Compound & System & Method & Conduction band minimum below the vacuum level [eV] \\
\hline
barium hydride chloride & film, in (100) orientation,, t ≈ 9 Å, outermost Ba atoms replaced with Ca & PBE+D3(BJ) & 2.13 \\